DFT results

formula	space group	system	method	remark	result
V	Im-3m	Co substituting for V, 6.25% Co	PBEsol	-	density of states within about 0.4 eV of the Fermi level 1.405 states/eV per atom
L12 GeNi3	-	-	HSE06	-	density of states within about 0.4 eV of the Fermi level 0.443 states/eV per atom
C3N3Ti4V2	No. 156	-	PBEsol	-	density of states within about 0.4 eV of the Fermi level 0.427 states/eV per atom; shear modulus (Hill average) 208.1 GPa; Young's modulus (Hill average) 507.5 GPa; elastic constant C11 567.1 GPa; elastic constant C12 152.6 GPa; elastic constant C13 181.3 GPa
Mg5Pd6Sn	P2/m	-	r²SCAN	-	density of states within about 0.4 eV of the Fermi level 0.364 states/eV per atom
Al4Cu3	No. 166	Sn dopant on an Al site (next to 6 Al and 6 Cu), 25% Sn doping	LDA	-	density of states within about 0.4 eV of the Fermi level 0.321 states/eV per atom
CoIr2Sc3Sn3	No. 189	-	r2SCAN+rVV10	-	density of states within about 0.4 eV of the Fermi level 0.391 states/eV per atom; spin polarisation near the Fermi level -12.80 %; largest spin moment on one atom 0.841 μB
CuNiRhZn	No. 216	-	HSE06	-	density of states within about 0.4 eV of the Fermi level 0.615 states/eV per atom
MgScPdNi	F-43m	neutral Sc-on-Mg antisite, 32-atom cell	HSE06	-	density of states within about 0.4 eV of the Fermi level 0.499 states/eV per atom
cubic Nb3Sn	-	Na dopant on a Nb site, 1 of 24 replaced	HSE06	-	density of states within about 0.4 eV of the Fermi level 0.725 states/eV per atom
BiO2Y2	No. 139	Zn dopant on a Bi site, 1 of 5 replaced	r²SCAN	-	density of states within about 0.4 eV of the Fermi level 0.174 states/eV per atom
NbTe4W	No. 164	neutral Te-site vacancy (site 4 of 4), 48-atom supercell	rev-vdW-DF2	doubtful: the cells may differ in a second way, such as a distortion that only some of them made, so their differences needn't come from the stated change	density of states within about 0.4 eV of the Fermi level 0.364 states/eV per atom
MoS8TiV2	No. 25	-	vdW-DF-cx	-	density of states within about 0.4 eV of the Fermi level 0.520 states/eV per atom; spin polarisation near the Fermi level 15.39 %; largest spin moment on one atom 0.773 μB
AlGaIrZr	No. 36	-	r²SCAN	-	density of states within about 0.4 eV of the Fermi level 0.447 states/eV per atom; energy of mixing from ZrIrGa2 and ZrIrAl2 in the Cmcm structure -3.003 meV/atom
Ag6Au5In3	No. 156	-	r2SCAN+SOC	-	density of states within about 0.4 eV of the Fermi level 0.283 states/eV per atom
Al3La2Pt	No. 166	neutral N interstitial defect, 24-atom supercell	LDA	-	density of states within about 0.4 eV of the Fermi level 0.573 states/eV per atom
zircon-type NdO4V	-	P dopant on a vanadium site, 1 of 6 replaced	PBEsol	doubtful	density of states within about 0.4 eV of the Fermi level 0.883 states/eV per atom